We ran DFT-PBE on trigonal InGaNAs (P3m1) and found that its average volume per atom is 19.7 Å^3/atom.

We ran SevenNet-l3i5 (machine-learned potential) on rhombohedral Co4Al3Si (R3) and found that its average volume per atom is 11.9 Å^3/atom.

We ran DFT-PBEsol on Ni2Cu3 (C2/m) (-3% biaxial strain in the (001) plane) and found that its average volume per atom is 10.6 Å^3/atom.

When cubic PtPdSi (F-43m) is calculated with DFT-PBE, the average volume per atom is 15.7 Å^3/atom.